Calculated properties

| Compound | Space group | Functional | Remark | net magnetic moment μ [μB/atom] |
|---|---|---|---|---|
| MgB4C2N2 | Pmc2_1, #26 | r2SCAN meta-GGA | - | 0.00 |
| Li3NiO3 | P4_2/mnm, #136 | r2SCAN meta-GGA | the magnetic order is undecided | 0.00 |
| LiIrCdH6 | F-43m, #216 | r2SCAN meta-GGA | - | 0.00 |
| DyRh2Be2 | P-3m1 | DFT (PBE) | 4f moments left out | 0.00 |
| W4NiP | P4/mcc | r2SCAN meta-GGA | - | 0.00 |
| CuGe | P6_3/mmc, #194 | r²SCAN+rVV10 | - | 0.00 |
| Hf6IrAs2 | P-62m, #189 | r2SCAN meta-GGA | - | 0.00 |
| TiNbAl2 | P4/mmm, #123 | r2SCAN meta-GGA | - | 0.00 |
| LiBa2ScO4 | P4/mmm, #123 | r2SCAN meta-GGA | - | 0.00 |
| TlInI2 | Amm2, #38 | r²SCAN+rVV10 | - | 0.00 |
| thallium iodate | R3m, #160 | r²SCANh | - | 0.00 |
| tetragonal perovskite calcium manganese oxide | - | r²SCAN+U | - | 0.00 |
| Sr2SnCl6 | Immm | r²SCAN+rVV10 | - | 0.00 |
| CsKTl2S4 | I422, #97 | r2SCAN meta-GGA | - | 0.00 |
| Ag4Fe5O10 | P-1 | r²SCAN+U | the magnetic order is undecided | 0.25 |
| AgBa2GaO4 | P4/mmm, #123 | r2SCAN meta-GGA | - | 0.00 |